First-principles data

Crystal, System, Functional, Remark, Result
bare AlN(10-10) surface, "F atom (bonded to C, and to Al of the surface; F-C 1.50 Å, F-surface Al 1.95 Å) of intact adsorbed hexafluoroacetylacetone (enol), adsorbate coverage of 1.08 per nm²", r²SCAN ΔSCF on r²SCAN+rVV10 geometries, "not checked against measurements; at best metastable, as a reacted form is lower", "shift in fluorine 1s binding energy from that of fluorine bonded to carbon in Hhfac vapor at 1.32 Å from the neighboring heavy atom -1.58 eV; initial-state part of the F 1s shift (relative to F bonded to C in gaseous Hhfac, 1.32 Å from its heavy neighbour) 0.48 eV; final-state (screening) part of the F 1s shift (relative to F bonded to C in gaseous Hhfac, 1.32 Å from its heavy neighbour) -2.06 eV"
α-cristobalite SiO2(101) slab with single (Q3) silanols at a coverage of 4.9 nm⁻², "F atom (bonded to Nb) of intact adsorbed NbF5, adsorbate coverage of 0.61 per nm²", HSE06 ΔSCF on r²SCAN+rVV10 geometries, not checked against measurements, ΔBE F 1s vs. gaseous NbF5 reference averaged over 5 F atoms bonded to Nb -0.70 eV
bare (001) surface of C54-TiSi2, "F atom (bonded to C) of intact adsorbed CF, adsorbate coverage of 0.64 per nm²", RPBE ΔSCF on r²SCAN+rVV10 geometries, "not checked against measurements; the thin slab distorts; the surface is metastable, as it has a lower form; at best metastable, as a reacted form is lower", F 1s binding energy shift relative to F bonded to H in gas-phase HF (work function of the adsorbate-free surface added) -5.20 eV
"Ru(0001), with a quarter layer of O in hcp hollows (2×2)", "F atom (bonded to Ti; one of 2 alike) of intact adsorbed TiF4, coverage 0.99 per nm²", PBEsol ΔSCF on r²SCAN+rVV10 geometries, not checked against measurements; a bond of the surface opens, F 1s binding energy shift relative to F bonded to Ti in gas-phase TiF4 (work function of the adsorbate-free surface added) -3.98 eV